DFT results

Crystal & Space group & System & Functional & Remark & ¹⁷⁷Hf Fermi contact hyperfine interaction [MHz] & ¹⁷⁷Hf anisotropic hyperfine parameter b (A∥ = a + 2b) [MHz] \\
\hline
monoclinic hafnium oxide & P2$_1$/c & Sc$_\text{Hf}$–H$_\text{i}$, charge -1, spin 1/2, about C1 symmetry, nucleus: Hf with 7 O at 2.09 to 2.24 Å and 1 H at 2.35 Å, with the most spin & HSE06 & hardly checked against measurements for such a metal; this charge is never the stable one; the orbital term is left out, and may be large; the isotropic part lacks core polarization & -22.6 & 5.54 \\